The reaction GaMe3 → GaMe2* + Me* (dissociative adsorption) on SiO2(0001) (α-quartz, bare, siloxane termination) (computational cell spanning 1.44 nm^2) was studied in HSE06-D3(BJ)//r2SCAN+rVV10 (remark: one edge is a state of the slab's back), where its calculated initial band gap Eg of the thin slab with its surface states equals 7.71 eV, its highest occupied level of the slab relative to the vacuum level before the reaction equals -9.71 eV, its lowest unoccupied eigenvalue of the slab prior to the step (E_vac = 0) equals -2.00 eV and its calculated transition-state bandgap of the thin slab with surface states included equals 6.48 eV.